Simulation summary

[DFT (r2SCAN)] (101) ordered AgCoTe2.5Se0.5 surface [Pmmn, No. 59]: electron work function = 4.84 eV
[DFT (r2SCAN)] NaDyTi2O6 [Pmn21, No. 31]: shear modulus of elasticity = 87 GPa, elastic modulus (E) = 223 GPa